Compound & Space group & Theory & Result \\
\hline
GdYF₆ & P-6 & DFT-HSE06 & calculated Eg^dir 10.01 eV \\
La₂C₂Se & C2/c & DFT-r2SCAN & VLT (10 nm film) 64 %; spectral extent of optical hyperbolicity 0.93 eV; average imaginary part of the interband relative permittivity (800–2500 nm) 16 \\